At the harmonic transition-state theory on rev-vdW-DF2 level, the dissociation step *Mo(CH2CHCH2)(CO) → *Mo(CH2CHCH2) + *CO on the (321) facet of Mo (remark: this method missed its lab check on barriers; the saddle has no imaginary mode on a rigid slab) shows a 200 °C forward rate constant, log10(k/s⁻¹) of 4.1, a 300 °C forward rate constant, log10(k/s⁻¹) of 5.6, a 400 °C forward rate constant, log10(k/s⁻¹) of 6.7 and a log10(k_rev/s⁻¹) at 300 °C, per site at unit coverages of 8.5.

At the harmonic transition-state theory on rev-vdW-DF2 level, the reaction Ru(chd)(CO)3* + O* → Ru(chd)(CO)2* + CO2* on Ru(0001) precovered with 5.0 O per nm² (1.59 nm² cell, chd: 1,3-cyclohexadiene) (remark: this method missed its lab check on clean surfaces' barriers; the barrier may be too low, as DFT didn't follow the whole path; DFT didn't follow the whole path; may be too fast, as any rise to the separated fragments isn't counted) shows a log10 of the forward rate constant in s⁻¹ at 200 °C, per site at unit coverages of -4.3, a log10 of the forward rate constant in s⁻¹ at 300 °C, per site at unit coverages of -1.2 and a log10 of the forward rate constant in s⁻¹ at 400 °C, per site at unit coverages of 1.0.

At the harmonic transition-state theory on optB88-vdW//rev-vdW-DF2 level, the reaction Rh(cod)(Cp)* → Rh(cod)* + (Cp)* on Rh(111) precovered with 3.8 NH per nm² (1.57 nm² cell, cod: 1,5-cyclooctadiene) (remark: the same calculation in rev-vdW-DF2 missed its lab check on clean surfaces' barriers; only an estimate, as no saddle converged; may be too fast, as any rise to the separated fragments isn't counted) shows a 200 °C forward rate constant, log10(k/s⁻¹) of 2.7, a 300 °C forward rate constant, log10(k/s⁻¹) of 4.4 and a 400 °C forward rate constant, log10(k/s⁻¹) of 5.6.